DFT results

Crystal	Space group	Case	Theory	Remark	Result	experimental value
GeSi₂O₆	C222, no. 21	-2% biaxial strain in the (100) plane	optB88-vdW	-	calculated band gap 4.5 eV	-
Al₅ScN₆	R3, no. 146	+1% biaxial strain in the (11-20) plane	PET-OMAD-S (machine-learned potential)	-	strain-induced change in total energy 1.967 meV per atom; half-trace of the in-plane stress tensor (compression negative) 2.948 GPa	-
Sn₂Fe	Fmmm, no. 69	-2% uniaxial strain along [001]	PBEsol	-	density of states within about 0.4 eV of the Fermi energy 0.559 states/eV per atom; maximum local spin moment 1.607 μB; strain-induced change in total energy 4.602 meV per atom; σ_uniaxial (tensile > 0) -4.048 GPa	unstrained Sn2Fe (tetragonal, I4/mcm): ordered moment = 1.6 μB (for Fe, neutron diffraction)
Ni₃RuGeSi₃	Pm, no. 6	-	MACE-MPA-0 (machine-learned potential)	without LO-TO splitting	highest phonon wavenumber at q = 0 (without LO–TO splitting) 382 1/cm	-
Li₅PS₄Cl₂	Amm2, no. 38	+1% biaxial strain in the (001) plane, other dimensions held	GLLB-SC	-	calculated band gap 4.8 eV	-
Ga₂InB₂P₅	I4̄m2, no. 119	+1% biaxial strain in the (001) plane	PBEsol	-	εzz (z normal to the (001) plane) -0.749 %	-
TiPtS2Se2	P2/m	-	rev-vdW-DF2	doubtful: the gap is so narrow that the bands may be inverted	harmonic average of the effective mass of holes over crystal directions 0.396 m_0	-
rutile (TiO₂)	-	+2% uniaxial strain along [001]	PBE	-	mean strain normal to the load axis -0.688 %	-
Fe₂YDyO₆	Pmc2₁, no. 26	-	PBE+U	4f levels left out	calculated k-mesh bandgap (can be wider than the actual bandgap, values under 0.1 eV given as 0) 2.90 eV	-
Ge4S3Se5	C2	-	PBE	-	lattice parameter along the a axis 11.25 Å; cell parameter along the b axis 5.941 Å; length of lattice vector c 11.12 Å; mass density 3.851 g/cc; ⟨dNN⟩ 2.318 Å; lattice parameter β (conventional cell) 114.9 deg	-
CdS	P63mc	+1% biaxial strain in the (10-10) plane	HSE06@PBE	-	calculated band gap 2.0 eV	unstrained CdS (phase not stated): band gap = 2.4 eV (direct, bulk)
Fe3Co4PtPd4	Pmm2	-	PBEsol	-	density of states within about 0.4 eV of the Fermi energy 0.829 states/eV per atom; near-EF spin polarization -55.87 %; maximum local spin moment 2.935 μB	-